Computed values

Ni5CuCoPt in I212121 | PET-OMat-S (machine-learned potential) | cell volume per atom: 11.6 Å³/atom
NbCa3O4 in Pm-3m | DFT (r2SCAN) | cell volume per atom: 12.7 Å³/atom